rutile vanadium dioxide by vdW-DF-C09 => density of electronic states g(E) within roughly 0.4 eV on either side of the Fermi level 0.549 states/eV per atom, near-EF spin polarization 80.59 %, largest atomic spin magnetic moment 1.013 μ_B
K4CdAsP (R3m) by PET-OMat-S (machine-learned potential) => isotropic shear modulus μ (Hill approximation) 7.38 GPa, E_VRH 19.09 GPa, highest Γ-point phonon frequency of the simulation cell 315.1 cm⁻¹, mixing enthalpy with respect to R-3m K4CdP2 and R-3m K4CdAs2 1.003 meV per atom, VRH Poisson's ratio 0.292, polycrystalline P-wave velocity 3.288 km/s
InGaAl6As8 (P1) by DFT-PBEsol => density 4.179 g/cc, mean nearest-neighbor separation 2.464 Å, a 7.017 Å, b lattice parameter 8.100 Å, unit-cell edge length c 8.100 Å, avg. distance from Ga to its 4 NNs 2.465 Å
ordered AlP0.4As0.6 (I-4m2), (100) facet, 4.0 Å film by r²SCAN+D4 => calculated direct gap Eg,dir 2.510 eV